Computed values

BiYRb$_2$S$_4$ (space group P2/m, #10)
functional: r2SCAN
avg. NN distance at the Rb site (6 neighbors): 3.328 angstrom

Rb$_2$I$_3$Br (space group C2/m, #12)
functional: PBEsol
avg. NN distance at the Rb site (6 neighbors): 3.667 angstrom

Rb4HClBr2 (space group P2/m)
functional: PBEsol
avg. NN distance at the Rb site (6 neighbors): 3.299 angstrom

RbIn2GaI4 (space group P2/m)
functional: PBEsol
avg. NN distance at the Rb site (6 neighbors): 3.497 angstrom